Simulation summary

We ran r2SCAN+rVV10 shifted to the HSE06 gap on CdH2SBr2 [Cmc21] and found that its energy at which direct absorption first reaches 1 per micrometre is 4.22 eV, its calculated E_onset − E_g is 0.26 eV, its energy at which direct absorption first reaches 10 per micrometre is 4.90 eV, its optical absorption coefficient for vertical transitions at a wavelength of 589 nm is 0.00 per μm and its ideal solar cell efficiency η (thickness L = 0.5 μm, direct absorption) is 0.0 %.
When ordered Mg0.25Cd0.75Te [I-42m, no. 121] is calculated with HSE06, the calculated min. direct gap is 2.01 eV, the calculated band gap with SOC is 1.72 eV and the calculated smallest direct gap including spin–orbit coupling (SOC) is 1.72 eV.
When AuAsO2 [C2, no. 5] is calculated with r2SCAN+rVV10, the shear modulus G is 19.3 GPa, the E is 50.3 GPa, the Poisson coefficient is 0.30, the crystal density is 7.34 g/cm³, the inverse volume compressibility is 35.4 GPa and the universal elastic anisotropy index is 2.3.
When NiPtCuIn [F-43m] is calculated with r²SCAN, the λ_dip (reflectance) is 750 nm and the reflectance at the local minimum of the reflection spectrum is 55 %.
We ran r²SCAN on Cr2MnZn [P4mm, no. 99] and found that its Cr-3d N(E_F) per eV per Cr atom is 0.73, its Mn-3d N(E_F) per eV per Mn atom is 0.33 and its Zn-3d N(E_F) per eV per Zn atom is 0.004.
When La2MnPd9 [P4/mmm] is calculated with r²SCAN, the density of states at the Fermi level is 0.50 per eV per atom.
We ran r²SCAN on SrCaZn [I4mm, no. 107] and found that its real part ε_1 of the complex permittivity for 633 nm light is -11 and its imaginary dielectric function ε_2(633 nm) is 7.3.
We ran r2SCAN+rVV10 on C10H14CoN4O8 [P-1, no. 2] and found that its depth of the other spin channel's band edge below the valence band maximum is 0.17 eV and its width of the fully spin-polarized energy window above the CBM is 0.01 eV.